Calculated properties

compound; space group; case; method; work function [eV]
elemental silver (Ag); -; (0001) film, about 14 Å thick, with In for the outermost Ag; vdW-DF-C09; 3.80
TaW; -; (100) film, about 11 Å thick, with Al for the outermost W; r2SCAN meta-GGA; 3.49
HfPdAl; F-43m; (110) surface, 6.5 Å film; GGA-PBEsol; 4.00
TaNbN; P4/nmm; (100)-oriented surface, 4.7 Å film; GGA-PBE; 3.77